First-principles data

r2SCAN meta-GGA run on Bi3 La1 Ni4 O12 (space group P1) finished: volume = 11 Å³ per atom